GaAs with 1×10¹³ cm⁻³ Si was studied in VASP (r2SCAN) (remark: the next with an even envelope), where its energy gap to the next level equals 0 meV. InP:Cd ([Cd] = 9×10¹⁴ cm⁻³, ε = +0.53%) was studied in effective-mass theory with HSE06 parameters and dopant level (remark: the next with an even envelope), where its energy gap to the next level equals 25.7 meV. Within VASP (PBEsol), Be-doped GaP (8×10¹⁶ cm⁻³) under +0.6% strain (remark: the next with an even envelope) is found to have an energy gap to the next level of 31.3 meV. Within VASP (r2SCAN), GaP with 1×10¹⁷ cm⁻³ Zn at −0.18% strain (remark: the next with an even envelope) is found to have an energy gap to the next level of 8.29 meV. P-doped SiC (1×10¹⁶ cm⁻³) under +0.6% strain was studied in VASP (r2SCAN) (remark: the next with an even envelope), where its energy gap to the next level equals 32.4 meV. strained Si (ε = −0.3%) doped to N_As = 1 × 10¹³ cm⁻³ was studied in VASP (r2SCAN) (remark: the next with an even envelope), where its energy gap to the next level equals 10.1 meV. GaAs:Ge ([Ge] = 1.5×10¹⁴ cm⁻³, ε = +0.6%) was studied in VASP (r2SCAN) (remark: the next with an even envelope), where its energy gap to the next level equals 19.1 meV. Within VASP (r2SCAN), InP with 4×10¹³ cm⁻³ Be at +0.6% strain (remark: the next with an even envelope) is found to have an energy gap to the next level of 25.7 meV. GaAs with 1×10¹³ cm⁻³ Mg at +0.44% strain was studied in VASP (r2SCAN) (remark: the next with an even envelope), where its energy gap to the next level equals 15.3 meV. Hg-doped InP (2×10¹⁶ cm⁻³) under +0.6% strain was studied in VASP (PBEsol) (remark: the next with an even envelope), where its energy gap to the next level equals 25.8 meV. Within VASP (PBEsol), boron-doped silicon (4×10¹⁴ cm⁻³) at a strain of +0.5% (remark: the next with an even envelope) is found to have an energy gap to the next level of 25.5 meV. Mg-doped GaP (1×10¹⁶ cm⁻³) under +0.6% strain was studied in VASP (PBEsol) (remark: the next with an even envelope), where its energy gap to the next level equals 31.2 meV. Within VASP (PBEsol), a crystal of GaAs strained to +0.315% and doped with 2×10¹³ zinc atoms per cubic centimeter (remark: the next with an even envelope) is found to have an energy gap to the next level of 10.3 meV. Within VASP (PBEsol), strained Si (ε = +0.3%) doped to N_Al = 4 × 10¹³ cm⁻³ (remark: the next with an even envelope) is found to have an energy gap to the next level of 20.1 meV. silicon doped with phosphorus at a concentration of 3×10¹⁴ cm⁻³ was studied in VASP (PBEsol) (remark: the next with an even envelope), where its energy gap to the next level equals 7.21 meV. Within effective-mass theory with HSE06 parameters and dopant level, Si with 1×10¹⁷ cm⁻³ Ga at +0.3% strain (remark: the next with an even envelope) is found to have an energy gap to the next level of 21.7 meV. GaAs:Hg ([Hg] = 1.5×10¹⁴ cm⁻³, ε = +0.6%) was studied in VASP (r2SCAN) (remark: the next with an even envelope), where its energy gap to the next level equals 24.7 meV. Within VASP (r2SCAN), strained Si (ε = +0.45%) doped to N_Bi = 1 × 10¹³ cm⁻³ (remark: the next with an even envelope) is found to have an energy gap to the next level of 9.14 meV. a crystal of GaP strained to +0.1% and doped with 3×10¹³ cadmium atoms per cubic centimeter was studied in VASP (r2SCAN) (remark: the next with an even envelope), where its energy gap to the next level equals 5.22 meV. Within VASP (r2SCAN), a crystal of InP strained to −0.165% and doped with 3×10¹³ magnesium atoms per cubic centimeter (remark: the next with an even envelope) is found to have an energy gap to the next level of 6.41 meV. Within VASP (PBEsol), InP with 1×10¹⁷ cm⁻³ Ge at +0.32% strain (remark: the next with an even envelope) is found to have an energy gap to the next level of 13.5 meV. GaAs:Cd ([Cd] = 1.3×10¹⁴ cm⁻³, ε = +0.26%) was studied in VASP (PBEsol) (remark: the next with an even envelope), where its energy gap to the next level equals 8.61 meV.